Within optPBE-vdW, the (10-10) face of Ag3Au2La3 (P-62m) (19.3 Å slab) (remark: doubtful) is found to have a density of states N(E) averaged over approximately EF ± 0.2 eV of 0.826 states/eV per atom.
The (11-20) face of InCuAgAu (P3m1) (4.5 Å slab) was studied in PBEsol, where its surface formation energy equals 0.93 J/m².
Neutral Zr on the Cu site (ZrCu) in CuZr4Mg (P4/mmm) (relative to the pure elements, supercell of 24 atoms) was studied in WC (remark: doubtful: it includes the strain energy of another functional's geometry), where its E_form equals 1.46 eV.
Neutral Cu on the Ti site (CuTi) in Cu2TiGe (P4/mmm) (simulation box of 32 atoms) was studied in PBEsol, where its density of states N(E) averaged over approximately EF ± 0.4 eV equals 0.553 states/eV per atom.
Within r2SCAN+rVV10, Co substituting for Ni in SrNiO3 (Pm-3m) (1 in 8) (remark: doubtful) is found to have a density of states N(E) averaged over approximately EF ± 0.4 eV of 0.759 states/eV per atom, a spin polarization near EF of 7.74 %, a net spin magnetic moment per cell of 5.384 Bohr magnetons and a maximum local spin moment of 2.669 Bohr magnetons.
TaMoCo3Al7 (P1) was studied in MS-PBEl, where its density of states N(E) averaged over approximately EF ± 0.4 eV equals 0.663 states/eV per atom.
Within PBEsol, an In atom occupying a Si lattice site (In_Si) in IrCrVSi (F-43m) (25% In substitution) is found to have a density of states N(E) averaged over approximately EF ± 0.4 eV of 0.682 states/eV per atom.
Within HSE06, Zn7CaO8 (P3m1) is found to have a calculated largest energy gap near the Fermi level of 2.633 eV and a calculated gap between the highest occupied and lowest unoccupied levels of 2.633 eV.
Within mBEEF, a neutral Ta vacancy defect (VTa) in Mo4TaSi3 (C2/c) (simulation box of 32 atoms) is found to have a density of states N(E) averaged over approximately EF ± 0.4 eV of 0.593 states/eV per atom.
Within r2SCAN, InGa5As3Sb3 (Pmm2) is found to have a lattice parameter a of 4.223 Å, a unit cell dimension b of 4.224 Å and a lattice constant c of 17.93 Å.
A Co atom occupying a Ni lattice site (CoNi) (site 3 of 5) in AlNi12As3 (P4/mmm) (4.17% Co substitution) was studied in PBEsol, where its density of states N(E) averaged over approximately EF ± 0.4 eV equals 0.786 states/eV per atom.
Within PBEsol, Si substituting for Al (site 1 of 2) in HfZrPd2Cu2Al2 (P-4m2) (1 in 8) is found to have a density of states N(E) averaged over approximately EF ± 0.4 eV of 0.362 states/eV per atom.